Calculated properties

When NiCuS2 (Pmn21) is calculated with DFT (r2SCAN), the Cu 3d PDOS at EF (states/eV/Cu atom) is 0.20, the Ni 3d PDOS at EF (states/eV/Ni atom) is 0.60 and the S 3p PDOS at EF (states/eV/S atom) is 0.28.